Simulation summary

Calculations on a Nb dopant on a W site in a sheet of Se1 Te1 W1 (with 14.3% niobium) with PBEsol (remark: doubtful: the moment doesn't fit the electron count, so bands are partly filled on this k-mesh) yield a net μ_spin per cell of 0.546 Bohr magnetons and a max. atomic spin moment m_s of 0.110 Bohr magnetons. Calculations on a Pt dopant on a Co site (next to 6 Co, 1 Ge and 6 Si) in ordered CoGe0.25Si0.75 [No. 146] (with 12.5% platinum) with PBE (remark: doubtful) yield a net μ_spin per cell of 0.000 Bohr magnetons and a max. atomic spin moment m_s of 0.000 Bohr magnetons. Calculations on a neutral Zr antisite on the Te site in Li2 O6 Te1 Zr1 [No. 146] (40-atom simulation cell) with mBJ yield a net μ_spin per cell of 2 Bohr magnetons and a max. atomic spin moment m_s of 0.529 Bohr magnetons. Calculations on a Zr dopant on a Ta site in Ta2O5 (tantalum oxide) [No. 55] (1-in-8 replacement) with PBEsol yield a net μ_spin per cell of 1 Bohr magnetons and a max. atomic spin moment m_s of 0.091 Bohr magnetons. Calculations on a neutral P self-interstitial in Mg3P2 (magnesium phosphide) [No. 164] (30-atom simulation cell) with LDA (remark: doubtful) yield a net μ_spin per cell of 0.376 Bohr magnetons and a max. atomic spin moment m_s of 0.103 Bohr magnetons. Calculations on a neutral Mg vacancy in MgCdHgSe3 [P3m1] (24-atom cell) with revPBE (remark: doubtful: the moment doesn't fit the electron count, so bands are partly filled on this k-mesh) yield a net μ_spin per cell of 0.792 Bohr magnetons and a max. atomic spin moment m_s of 0.088 Bohr magnetons. Calculations on a Se dopant on a Cl site in Bi2 Cl1 Lu1 O4 [No. 123] (1-in-4 replacement) with PBE+D3 (remark: doubtful: the moment doesn't fit the electron count, so bands are partly filled on this k-mesh) yield a net μ_spin per cell of 0.847 Bohr magnetons and a max. atomic spin moment m_s of 0.466 Bohr magnetons. Calculations on the neutral Ti vacancy (6-fold site) in NaBiTi2O6 (sodium bismuth titanium oxide) [No. 146] (30-atom simulation cell) with PBE yield a net μ_spin per cell of 2 Bohr magnetons and a max. atomic spin moment m_s of 0.764 Bohr magnetons. With LDA, we obtain for the neutral N vacancy (next to 3 Si) in ordered Ge1.5Si1.5N4 [No. 146] (28-atom simulation cell) a net μ_spin per cell of 0.995 Bohr magnetons and a max. atomic spin moment m_s of 0.197 Bohr magnetons. With PBE, we obtain for the neutral In vacancy in ordered In0.25Al0.75N [No. 156] (32-atom simulation cell) (remark: doubtful: the moment doesn't fit the electron count, so bands are partly filled on this k-mesh) a net μ_spin per cell of 1.506 Bohr magnetons and a max. atomic spin moment m_s of 0.403 Bohr magnetons. With LDA, we obtain for a S dopant on a Br site (site 2 of 2) in Br1 Cl2 Li3 [No. 156] (1-in-8 replacement) a net μ_spin per cell of 1 Bohr magnetons and a max. atomic spin moment m_s of 0.449 Bohr magnetons. Calculations on a Mn dopant on a Cu site in delafossite CuAlO2 [No. 166] (1-in-7 replacement) with PBEsol yield a net μ_spin per cell of 4 Bohr magnetons and a max. atomic spin moment m_s of 3.708 Bohr magnetons. Calculations on a neutral Al antisite on the P site in Al1 B1 N1 P1 [No. 160] (28-atom simulation cell) with LDA (remark: doubtful) yield a net μ_spin per cell of 0.201 Bohr magnetons and a max. atomic spin moment m_s of 0.018 Bohr magnetons. With PBE+D3(BJ), we obtain for K substituting for Ba (site 1 of 3) in Ba3CdF8 [Pm] (1 in 6) a net μ_spin per cell of 0.999 Bohr magnetons and a max. atomic spin moment m_s of 0.227 Bohr magnetons. With PBEsol, we obtain for a neutral B vacancy in cristobalite-type BPO4 [I-4] (30-atom cell) a net μ_spin per cell of 3 Bohr magnetons and a max. atomic spin moment m_s of 0.499 Bohr magnetons. With HSE06, we obtain for the neutral Sb vacancy (site 6 of 8) in ordered In0.375Ga0.625Sb [No. 6] (32-atom simulation cell) (remark: doubtful) a net μ_spin per cell of 1 Bohr magnetons. With PW91, we obtain for Al6 C2 N13 Sc9 [No. 8] (far configuration) (remark: doubtful: the moment doesn't fit the electron count, so bands are partly filled on this k-mesh) a net μ_spin per cell of 0.592 Bohr magnetons and a max. atomic spin moment m_s of 0.117 Bohr magnetons. Calculations on a neutral Al vacancy in GaAlO3 [R32] (40-atom cell) with r²SCAN yield a net μ_spin per cell of 3 Bohr magnetons and a max. atomic spin moment m_s of 0.527 Bohr magnetons. Calculations on the neutral Si vacancy in Ca3 O1 Si1 [No. 74] (30-atom simulation cell) with PBEsol (remark: doubtful: the moment doesn't fit the electron count, so bands are partly filled on this k-mesh) yield a net μ_spin per cell of 0.522 Bohr magnetons and a max. atomic spin moment m_s of 0.018 Bohr magnetons. With PBE, we obtain for the neutral N vacancy (site 3 of 4) in Ge2 N4 Si1 [No. 11] (28-atom simulation cell) (remark: doubtful) a net μ_spin per cell of 0.331 Bohr magnetons and a max. atomic spin moment m_s of 0.049 Bohr magnetons. Calculations on a Sb dopant on a Se site in Hf1 S5 Se1 Sn2 [No. 156] (1-in-4 replacement) with HSEsol (remark: doubtful) yield a net μ_spin per cell of 0.998 Bohr magnetons. With r²SCAN, we obtain for an Au dopant on a Zn site (site 1 of 2) in ordered Mg0.25Cd0.25Zn0.5O [No. 6] (1-in-8 replacement) a net μ_spin per cell of 1 Bohr magnetons and a max. atomic spin moment m_s of 0.292 Bohr magnetons. With LDA, we obtain for a neutral Nb interstitial in ScPb2NbO6 [Amm2] (30-atom cell) (remark: doubtful) a net μ_spin per cell of 0.292 Bohr magnetons and a max. atomic spin moment m_s of 0.079 Bohr magnetons. Calculations on a C dopant on a N site (site 1 of 8) in ordered Sn0.5Ge1.5SiN4 [No. 6] (with 6.25% carbon) with PBE yield a net μ_spin per cell of 1 Bohr magnetons and a max. atomic spin moment m_s of 0.362 Bohr magnetons.